F-43m TbNiSb(100) on I4/mmm Ba2ZrO4(001) by r2SCAN+rVV10 with HSE06 band edges (remark: 4f levels left out) → valence band discontinuity ΔEv (positive if higher in the film) 3.58 eV, conduction band discontinuity ΔEc (positive if higher in the film) -0.580 eV
P63/mmc BN(0001) on I4/mmm Ba2SnO4(001) by r2SCAN+rVV10 with HSE06 band edges → valence band discontinuity ΔEv (positive if higher in the film) -1.44 eV, conduction band discontinuity ΔEc (positive if higher in the film) -0.344 eV
NaI(100) [Fm-3m]/P(010) [Cmce] interface by r2SCAN+rVV10 with HSE06 band edges → valence band discontinuity ΔEv (positive if higher in the film) -1.55 eV, conduction band discontinuity ΔEc (positive if higher in the film) 2.52 eV
Al2O3(0001) [R-3c]/SrZn2P2(0001) [P-3m1] interface by r2SCAN+rVV10 with HSE06 band edges → valence band discontinuity ΔEv (positive if higher in the film) -2.89 eV, conduction band discontinuity ΔEc (positive if higher in the film) 3.86 eV
InF3(01-12) [R-3c]/AlAs(110) [F-43m] interface by r2SCAN+rVV10 with HSE06 band edges → valence band discontinuity ΔEv (positive if higher in the film) -5.14 eV, conduction band discontinuity ΔEc (positive if higher in the film) -0.679 eV
MgF2(100) [P4_2/mnm]/ZnSnF6(01-12) [R-3] interface, lattice match 2 by r2SCAN+rVV10 with HSE06 band edges → valence band discontinuity ΔEv (positive if higher in the film) -0.220 eV, conduction band discontinuity ΔEc (positive if higher in the film) 3.09 eV
ScAlN2(110) [Pmc2_1] [wurtzite (10-10)]/Zn3Mo2O9(001) [P2_1/m] interface by r2SCAN+rVV10 with HSE06 band edges → valence band discontinuity ΔEv (positive if higher in the film) 1.73 eV, conduction band discontinuity ΔEc (positive if higher in the film) 1.53 eV
Fm-3m MgSe(100) on P-4m2 Ga2AsP(001) [zincblende (100)] by r2SCAN+rVV10 with HSE06 band edges → valence band discontinuity ΔEv (positive if higher in the film) -1.16 eV, conduction band discontinuity ΔEc (positive if higher in the film) -0.379 eV
I4/mcm RbN3(100) on I-42d CuGaS2(101) by r2SCAN+rVV10 with HSE06 band edges → valence band discontinuity ΔEv (positive if higher in the film) -1.65 eV, conduction band discontinuity ΔEc (positive if higher in the film) 1.72 eV
SrCl2(111) [Fm-3m]/ZrCl2(0001) [R3m] interface by r2SCAN+rVV10 with HSE06 band edges → valence band discontinuity ΔEv (positive if higher in the film) -3.37 eV, conduction band discontinuity ΔEc (positive if higher in the film) 1.91 eV
La2O3(0001) [P-3m1]/Si3N4(0001) [P6_3/m] interface by r2SCAN+rVV10 with HSE06 band edges → valence band discontinuity ΔEv (positive if higher in the film) -2.13 eV, conduction band discontinuity ΔEc (positive if higher in the film) -2.65 eV
Li3PO4(100) [Pnma]/HfSiO4(110) [I4_1/amd] interface by r2SCAN+rVV10 with HSE06 band edges → valence band discontinuity ΔEv (positive if higher in the film) 2.70 eV, conduction band discontinuity ΔEc (positive if higher in the film) 3.37 eV